Computed values

DFT-PBE gives BaTaInSi2 (space group Cmmm) a theoretical band gap of 0.00 eV.

DFT-PBEsol gives HfMoCN (space group P3m1) (remark: without LO-TO splitting) a maximum zone-center phonon frequency (no LO-TO splitting) of 720 cm-1.